| crystal | symmetry | system | theory | remark | result |
|---|---|---|---|---|---|
| a-In-Zn-O (cation ratio In:Zn = 1:1) | - | O atom (neighbours Zn at 2.04 Å (which has 5 O), In at 2.11 Å (6 O), In at 2.18 Å (3 O), In at 2.23 Å (6 O); 3.4 Å from the defect) at an O vacancy (charge 0; the missing O was bonded to 2 In and 2 Zn; nearest metals In at 1.4 Å, Zn at 1.7 Å, In at 2.6 Å, Zn at 2.7 Å and Zn at 3.0 Å) | HSE06 ΔSCF on r2SCAN geometries | not checked against measurements; a learned potential made the glass; it may ionize in a larger cell | ΔBE(O 1s) relative to the O mean in the defect-free film -0.04 eV |
| m-HfO2 | - | Hf-site Ca next to O-site S, ground-state structure at each charge state q | r2SCAN | not checked against measurements | relaxation volume at charge -2, Fermi level at the top of the valence band 11.8 Å³; trace of the relaxation volume tensor for q = -2, EF at the CBM 10.1 Å³; dΔE_f/dε for (001) in-plane biaxial strain (positive in tension), q = -2, εF = 0 at the VBM -471 meV/%; rate of change of formation energy with axial tensile strain, stress applied along [100] only, charge -2, electron chemical potential at the valence band maximum -128 meV/% |
| reaction SiCl4* → SiCl3* + Cl* on Si-terminated PtSi(011) (axes b < a < c) precovered with 5.7 Cl per nm² | - | surface cell area 1.58 nm² | optB88-vdW//rev-vdW-DF2 | the same calculation in rev-vdW-DF2 missed its lab check on clean surfaces' barriers; the barrier may be too high, as the path starts above the reactants' lowest state; the saddle has no imaginary mode on a rigid slab; the layer rearranges into a higher form than its reference, and a lower one may exist | transition-state energy relative to the gas-phase reactant 1.72 eV; transition-state destabilization relative to the clean surface, both energies referenced to the gas (positive = less stable) 1.68 eV |
| a-In-Ga-O (cation ratio In:Ga = 2:1) | - | In atom (bonded to 6 O; 2.96 Å from the defect) at interstitial H (charge +1; as a hydroxyl; nearest metals In at 2.5 Å, In at 2.5 Å, In at 2.8 Å, In at 3.0 Å and In at 3.1 Å) | r2SCAN | not checked against measurements; a learned potential made the glass; without the cell's charged background, about 0.2 eV higher per unit of positive charge; with the core hole its sign may differ | ΔEB(In 1s, initial state) with respect to the pristine-film In average 0.47 eV; ΔEB(In 1s, initial state) with respect to the same site in the defect-free cell 0.12 eV |
| β-Si3N4 | - | Si-site C next to Si-site Hf, charge -3, spin 1/2, about C1 symmetry, nucleus: N with 1 C at 1.38 Å, 1 Si at 1.70 Å and 1 Hf at 2.03 Å, 1.38 Å from the atom with the most spin | r2SCAN on HSE06 geometries | - | CQ(¹⁴N) 2.25 MHz; integrated spin magnetization in the atom's Voronoi volume 0.111 electrons |
| Ta | Im-3m | Li in solid solution | RPBE on r2SCAN geometries | the same calculation in r2SCAN missed its lab check; this route is in doubt | equilibrium interstitial diffusion activation energy Q, measured from its lowest-energy site 2.45 eV |
| amorphous In-Ga oxide (In:Ga = 1:1) | - | O atom (bonded to 1 In and 2 Ga; 2.75 Å from the defect) at interstitial H (charge +1; as a hydroxyl; nearest metals Ga at 2.4 Å, Ga at 2.4 Å, In at 2.8 Å, In at 2.9 Å and Ga at 3.0 Å) | HSE06 on r2SCAN geometries | such values missed their lab check; a learned potential made the glass; includes a lasting rearrangement of the glass | ¹⁷O quadrupolar coupling constant C_Q 5.75 MHz |
| amorphous In-Ga-Zn-O (In:Ga:Zn = 2:3:1) | - | O atom (bonded to 1 In and 2 Ga; 2.51 Å from the defect) at an O vacancy holding one H (charge -1; as H on metal; the missing O was bonded to 1 In and 2 Ga; nearest metals In at 1.8 Å, Ga at 1.8 Å, Ga at 2.4 Å, Zn at 2.8 Å and In at 2.9 Å) | r2SCAN | not checked against measurements; a learned potential made the glass; metals trap two of the electrons, and in HSE06 such forms are almost never as stable as charge +1; without the cell's charged background, about 0.2 eV higher per unit of positive charge; with the core hole its sign may differ | ΔEB(O 1s, initial state) with respect to the pristine-film O average -0.85 eV; ΔEB(O 1s, initial state) with respect to the same site in the defect-free cell -0.36 eV |